| compound | case | functional | median speed of the phonons responsible for heat conduction along the easiest heat-flow direction [km/s] | median heat-carrier lifetime in the most thermally conductive direction [ps] |
|---|---|---|---|---|
| post-perovskite CaO3Pt | at 600 K | DFT (r2SCAN) | 2.7 | 5.5 |